Simulation summary

Within r²SCAN+rVV10, the reaction C (second layer) + Ge (top layer) → C (top layer) + Ge (second layer) (direct exchange between the top two layers; the two bonded atoms swap places directly, with no adatom or vacancy to help) on 2×1 reconstruction of the clean Ge(001) surface (2.56 nm² surface cell) (remark: not checked against measurements) is found to have an activation barrier of 1.92 eV and a reverse reaction barrier of 2.11 eV. The reaction C6H6N* + H2O → aniline + OH* at a full inhibitor layer of aniline (bound by aniline + OH* → C6H6N* + H2O; 2.7 per nm²) on model native oxide of Mo: a-MoO<sub>3</sub>, 4.1 OH nm⁻² (1.46 nm² supercell) was studied in r²SCAN+rVV10 (remark: this method missed its lab check on layers' densities and losses; from a constrained structure, not a true saddle; one patch of a glass that a learned potential made), where its energy barrier with respect to the adsorbed state equals 0.75 eV and its E<sub>TS</sub> relative to the separated reactants equals 0.12 eV. The reaction O-H* + SiHCl3 → O-SiCl3* + H2 (first ligand exchange) on (101) face of α-cristobalite (SiO<sub>2</sub>) bearing 4.9 single silanols (≡Si–OH) per square nanometre (1.63 nm² supercell) was studied in RPBE//r²SCAN+rVV10 (remark: r2SCAN+rVV10 missed its lab check on barriers), where its ΔE‡ relative to the adsorbed reactants equals 1.52 eV, its TS energy relative to isolated reactants equals 1.72 eV, its reverse activation energy relative to the adsorbed products equals 2.40 eV and its overall energy barrier including desorption (largest rise from any state to a subsequent one) equals 1.72 eV. Within RPBE//r²SCAN+rVV10, the ligand transfer F* + SiCl4 → Cl* + SiFCl3, which hands Cl to a top Hf atom (originally bonded to 6 F) on amorphous HfF<sub>4</sub> (a-HfF<sub>4</sub>) (1.39 nm² surface cell) (remark: r2SCAN+rVV10 missed its lab check on barriers; one site of one small amorphous model) is found to have a reaction barrier with respect to the adsorbed reactant of 1.03 eV, a transition state energy with respect to the separated reactants of 1.35 eV, a reverse activation energy from the adsorbed products of 0.86 eV and an overall barrier including desorption (largest rise from any state to a later one) of 1.35 eV. Within RPBE//r²SCAN+rVV10, the reaction Ru(EtCp)(dmpd) → Ru(dmpd)* + EtCp* (Ru(EtCp)(dmpd) = (2,4-dimethylpentadienyl)(ethylcyclopentadienyl)ruthenium) on pristine (100) surface of TiN (1.16 nm² supercell) (remark: r2SCAN+rVV10 missed its lab check on barriers; a higher saddle may lie on the way; a lower path may exist; crowded by its periodic images; its electronic state is in doubt) is found to have an energy barrier with respect to the adsorbed state of 2.39 eV. Within r²SCAN+rVV10, the reaction AsH3(g) → AsH2* + H* (dissociative adsorption) at two top atoms that surface each other across a trough (bare Si and bare Si) on otherwise H-passivated Si(110) surface (1.25 nm² surface cell) (remark: this method missed its lab check on barriers; no saddle was found; the barrier from the intact adsorbed state is unknown) is found to have a forward barrier from the beginning of the reaction path of 0.00 eV. The etch step (*Si)SiH3 + H(g) → *Si• + SiH4(g) (H• breaking the last Si-Si back bond; once the site has reacted with 2 H2) on H-terminated Si<sub>0.5</sub>Ge<sub>0.5</sub>(100)-(2×1) surface with one H per dimer atom (site where one silicon atom initially binds three hydrogen atoms at 1.49, 1.49 and 1.49 Å and a second silicon at 2.35 Å, in-plane cell area 1.22 nm²) was studied in r²SCAN+rVV10 (remark: this method missed its lab check on barriers; no saddle was found; one random arrangement of the alloy; semilocal DFT tends to lower or remove radicals' barriers), where its barrier height measured from the initial state of the reaction path equals 0.00 eV and its overall barrier including desorption (largest rise from any state to a later one) equals 0.24 eV. Within RPBE//r²SCAN+rVV10, the reaction Mo(MeCp)(CO)2(NO) → Mo(MeCp)(CO)(NO)* + CO* (Mo(MeCp)(CO)2(NO) = dicarbonyl(methylcyclopentadienyl)(nitrosyl)molybdenum) on bare Co(0001) (0.84 nm² cell) (remark: r2SCAN+rVV10 missed its lab check on barriers; a higher saddle may lie on the way) is found to have an energy barrier with respect to the adsorbed state of 0.42 eV and an E<sub>TS</sub> relative to the separated reactants of 0.08 eV. The reaction SiH2Cl2(g) → SiHCl2* + H* (dissociative adsorption) at the two atoms of one dimer (bare Ge and bare Ge) on 2×1-reconstructed Ge(001), otherwise H-terminated (2.56 nm² surface cell) was studied in r²SCAN+rVV10 (remark: this method missed its lab check on barriers), where its activation energy with respect to the adsorbed reactant equals 0.46 eV, its E<sub>TS</sub> relative to separated reactants equals 0.05 eV, its reverse reaction barrier equals 1.86 eV and its maximum uphill energy along the reaction pathway, from any state to any later one equals 0.46 eV. Within RPBE//r²SCAN+rVV10, the ligand transfer F* + AlCl(CH3)2 → Cl* + AlF(CH3)2, which hands Cl to a top Al atom (originally bonded to 2 O and 2 F) on a-Al<sub>2</sub>O<sub>3</sub> with an areal fluorine density of 7.2×10¹⁴ cm⁻² (1.11 nm² surface cell) (remark: r2SCAN+rVV10 missed its lab check on barriers; a higher saddle may lie on the way; one patch of a glass that a learned potential made; the surface is metastable, as it has a lower form) is found to have a reaction barrier with respect to the adsorbed reactant of 0.75 eV, a transition state energy with respect to the separated reactants of -0.16 eV, a reverse activation energy from the adsorbed products of 0.05 eV and an overall barrier including desorption (largest rise from any state to a later one) of 0.99 eV. The reaction N-H* + AlMe2(OiPr) → N-AlMe(OiPr)* + CH4 (first ligand exchange) on β-Si<sub>3</sub>N<sub>4</sub>(0001) with 6.0 surface NH<sub>2</sub> and 6.0 surface NH species per square nanometre (1.50 nm² surface cell) was studied in ωB97M-V//r²SCAN+rVV10 (remark: r2SCAN+rVV10 missed its lab check on barriers), where its activation energy with respect to the adsorbed reactant equals 1.56 eV, its E<sub>TS</sub> relative to separated reactants equals -0.26 eV and its reverse activation energy from the adsorbed products equals 1.43 eV. The reaction HfCp2Cl2 → Hf(C5H5)2Cl* + Cl* (HfCp2Cl2 = dichlorobis(cyclopentadienyl)hafnium) on amorphous WO<sub>3</sub> surface bearing 4.1 OH groups per square nanometer, a model of the native oxide on W metal (1.46 nm² supercell) was studied in optB88-vdW//r²SCAN+rVV10 (remark: r2SCAN+rVV10 missed its lab check on barriers; a lower path may exist; one patch of a glass that a learned potential made), where its energy barrier with respect to the adsorbed state equals 0.35 eV and its E<sub>TS</sub> relative to the separated reactants equals -0.81 eV. The reaction Hacac → C5H7O2* + H* (by C-H scission; Hacac = acetylacetone (enol)) on disordered RuO<sub>2</sub> layer on Ru(0001), with 3.8 OH per nm² (a model of ruthenium's native oxide) (1.57 nm² supercell) was studied in rev-vdW-DF2//r²SCAN+rVV10 (remark: r2SCAN+rVV10 missed its lab check on barriers; a structure isn't fully relaxed; its electronic state is in doubt; one patch of a glass that a learned potential made; the path was followed in a higher electronic state), where its energy barrier with respect to the adsorbed state equals 0.90 eV and its E<sub>TS</sub> relative to the separated reactants equals -0.08 eV. Within HSE06-D3(BJ)//r²SCAN+rVV10, the reaction OH* + imidazole → N2C3H3* + H2O on non-crystalline HfO<sub>2</sub> with 6.7 surface OH groups per square nanometer (1.19 nm² supercell) (remark: r2SCAN+rVV10 missed its lab check on barriers; one patch of a glass that a learned potential made) is found to have an energy barrier with respect to the adsorbed state of 0.70 eV and an E<sub>TS</sub> relative to the separated reactants of -0.87 eV. The reaction MoF6 → MoF5* + F* at a full inhibitor layer of acetic acid (bound by AcOH → C2H3O2* + ½ H2; 7.4 per nm²), less one molecule per cell, on clean W(110) surface (1.48 nm² supercell) was studied in rev-vdW-DF2//r²SCAN+rVV10 (remark: not checked against measurements; the adsorbed precursor is ionized, so this holds only at about one per cell), where its energy barrier with respect to the adsorbed state equals 1.38 eV. The reaction NMe2* → NMe* + CH3* (ligand's decomposition on a metal; following HNMe2 → NMe2* + H) on Ir(111) clean surface (1.02 nm² surface cell) was studied in RPBE//r²SCAN+rVV10, where its activation barrier equals 1.59 eV and its reverse reaction barrier equals 1.93 eV. The reaction Al(CH3)3(g) → Al(CH3)2* + CH3* (dissociative adsorption; Al(CH3)2 goes to the N atom and CH3 to the Al atom) at two bonded surface atoms (bare Al and bare N) on clean AlN(10-10) surface (1.23 nm² surface cell) was studied in RPBE//r²SCAN+rVV10 (remark: r2SCAN+rVV10 missed its lab check on barriers), where its activation energy with respect to the adsorbed reactant equals 0.07 eV, its E<sub>TS</sub> relative to separated reactants equals -1.62 eV and its reverse reaction barrier equals 0.15 eV. Within r²SCAN+rVV10, the ligand transfer O* + SOCl2 → O-SOCl* + Cl*, which hands Cl to a top Zn atom (originally bonded to 3 O) on bare wurtzite ZnO(10-10) (1.34 nm² cell) (remark: not checked against measurements; no saddle was found) is found to have a barrier height measured from the initial state of the reaction path of 0.00 eV. The reaction BH3(g) → BH2* + H* (dissociative adsorption) at the two atoms of one dimer (bare Ge and bare Ge) on clean Si<sub>0.75</sub>Ge<sub>0.25</sub>(001)-(2×1) surface, pseudomorphically strained to Si (−1.0% strain) (2.36 nm² surface cell) was studied in HSE06-D3(BJ)//r²SCAN+rVV10 (remark: r2SCAN+rVV10 missed its lab check on barriers; one random arrangement of the alloy), where its activation energy with respect to the adsorbed reactant equals 0.13 eV, its E<sub>TS</sub> relative to separated reactants equals -1.36 eV and its reverse reaction barrier equals 0.06 eV. Within HSE06-D3(BJ)//r²SCAN+rVV10, the reaction 2 P (top layer) → P2(g) + a dimer vacancy (desorption of a group V dimer) at the two atoms of one dimer (bare P and bare P) on clean P-terminated Ge(001)-(2×1) (2.56 nm² surface cell) (remark: not checked against measurements; for the first to leave a perfect terrace; no saddle was found) is found to have an activation barrier of 4.93 eV. Within HSE06-D3(BJ)//r²SCAN+rVV10, the etch step *OH + *OH → *O + H2O(g) (H2O forming from OH and a neighbouring OH; once the site has reacted with 2 HF) on bare tetragonal SrTiO3(001), SrO-ended (1.21 nm² cell) (remark: not checked against measurements; the initial surface may have a lower form) is found to have an activation barrier of 0.97 eV and an E<sub>a</sub>,rev (from an intermediate) of 0.13 eV. The reaction Hf(OiPr)4 → C12H27HfO4* + H* (by C-H scission; Hf(OiPr)4 = tetraisopropoxohafnium) on bare Ru(0001) (1.57 nm² cell) was studied in r²SCAN+rVV10 (remark: this method missed its lab check on barriers), where its energy barrier with respect to the adsorbed state equals 0.70 eV and its E<sub>TS</sub> relative to the separated reactants equals -2.80 eV. The reaction aniline → C6H6N* + H* (by C-H scission) on clean Pt(111) surface (1.07 nm² supercell) was studied in optB88-vdW//r²SCAN+rVV10 (remark: r2SCAN+rVV10 missed its lab check on barriers; its electronic state is in doubt), where its energy barrier with respect to the adsorbed state equals 1.58 eV and its E<sub>TS</sub> relative to the separated reactants equals -0.41 eV. The reaction SiH2* → SiH* + H* (further dissociation; following SiH4 → SiH3* + H* and then SiH3* → SiH2* + H*; the grafted Si is bonded to four Mo of the surface) on Mo(110) clean surface (1.12 nm² surface cell) was studied in rev-vdW-DF2//r²SCAN+rVV10 (remark: not checked against measurements), where its activation barrier equals 0.02 eV and its reverse reaction barrier equals 0.19 eV.